DFT results

Sb [Pm3̄m, No. 221]
functional: PET-MAD-S 1.6 (machine-learned potential)
compression modulus: 53 GPa
experimental value: Sb (R-3m): bulk modulus 40.4 GPa (piston-cylinder compression)

ScBa2NbO6 [P4/mmm]
functional: MACE-MPA-0 (machine-learned potential)
remark: without LO-TO splitting
top zone-centre optical mode: 717 cm-1

tungsten oxide WO₃ [P4/nmm, No. 129], biaxially strained by +1.6% in the (001) plane
functional: PET-MAD-S 1.6 (machine-learned potential)
strain energy per atom: 8.666 meV atom⁻¹
average in-plane stress (tensile positive): 6.233 GPa

ThGa2 [I41/amd]
functional: HSEsol
calculated VBM–CBM gap: 0.00 eV
experimental value: band gap 0 eV (Cc type, tetragonal, a metal, no gap)

scandium gallium nitride Sc₂GaN₃ [P4/mmm, No. 123]
functional: HSEsol
calculated lowest direct bandgap: 1.181 eV

Fe₃Sn intermetallic [P6₃/mmc, No. 194], non-spin-polarized
functional: WC
density of states within about 0.2 eV of the Fermi energy: 2.946 states/eV per atom

lanthanum scandium aluminum oxide La₂ScAlO₆ [Fm3̄m, No. 225]
functional: GGA-PBEsol
calculated lowest direct bandgap: 3.151 eV

indium chromium oxide InCrO₃ [R3c, No. 161]
functional: GGA-PBE
formation energy per atom: -1.70 eV/atom